LaPt₂Al₅ (Immm) by r²SCAN -> ħω_p 4.94 eV, square root of the mean-square Fermi velocity 8.17 ×10⁵ m/s, product of resistivity and mean free path 17.1 ×10⁻¹⁶ Ω m², smallest principal plasma frequency 4.42 eV, plasma frequency along the direction where it is highest 5.19 eV, electrical resistivity times electron mean free path (ρ·λ) for transport along the best axis 15.0 ×10⁻¹⁶ Ω m²
ScMg₄Pd₁₅ (P4/mmm) by r²SCAN -> ħω_p 4.58 eV, square root of the mean-square Fermi velocity 3.72 ×10⁵ m/s, product of resistivity and mean free path 10.7 ×10⁻¹⁶ Ω m², smallest principal plasma frequency 4.02 eV, plasma frequency along the direction where it is highest 4.84 eV, electrical resistivity times electron mean free path (ρ·λ) for transport along the best axis 9.97 ×10⁻¹⁶ Ω m²